DFT results

4H-Ge in P63/mmc, W substituting for Ge (site 2 of 2), 1 in 32
functional: hybrid DFT (HSE06)
calculated largest gap near EF: 0.438 eV
calculated energy gap between occupied and unoccupied states: 0.438 eV
total magnetization of the cell: 2 μB
maximum spin magnetic moment on a single atom: 1.349 μB

BaSr3Sb2O in I4mm
functional: MACE-MPA-0 (machine-learned potential)
elastic stiffness c44: 20.48 GPa
Poisson's ratio (Voigt–Reuss–Hill average): 0.233
longitudinal sound velocity vl (polycrystalline): 3.831 km/s
speed of sound (shear waves, polycrystal): 2.260 km/s
elastic Debye temperature θD: 234.5 K

MgTi2Pd9 in #123, neutral vacancy on the Pd sublattice (site 3 of 4), 48-atom simulation cell, with respect to the elemental phases
functional: SevenNet-l3i5 (machine-learned potential)
defect formation energy: 1.6 eV

HfTiGe2O8 in #44
functional: hybrid DFT (HSE06)
calculated largest gap near EF: 3.410 eV
calculated energy gap between occupied and unoccupied states: 3.410 eV

ZrRhGa in #189
functional: vdW-DF2
remark: doubtful: it includes the strain energy of another functional's geometry
formation energy from the elements: -0.7 eV per atom

Ag4Cu5, thin film exposing the (001) face, thickness ≈ 12 Å, indexed as {531} in the underlying cubic cell, Al substituted for the outermost Ag
functional: hybrid DFT (HSE06)
DOS within ~0.2 eV of EF: 0.276 states/eV per atom

MnCoFe4Pt2Pd2Ni2 in #6
functional: DFT-PBEsol
magnetization M: 1.5 μB/atom

In2CuMnS4 in I-42m, neutral S vacancy, 32-atom cell, from the pure elements
functional: DFT (LDA)
remark: doubtful: it includes the strain energy of another functional's geometry
defect formation energy: 2.0 eV

LaCrSe3 in #62, (010) face, film thickness 5.9 Å
functional: DFT (r2SCAN)
electron affinity: 4.9 eV

AlB3N3As in Pm, neutral N vacancy (site 1 of 3), 32-atom cell
functional: DFT (r2SCAN)
maximum atomic displacement in the host lattice: 0.429 Å

Rb2CaCl2I2 in #139, (100) face, film thickness 5.3 Å
functional: optB88-vdW
electron affinity: 1.4 eV

Ag2Cu2TeO6, (010) film, about 9 Å thick (on the ordered crystal's own axes), with Co for the outermost Cu
functional: PBEsol+DMFT
calculated bandgap: 1.5 eV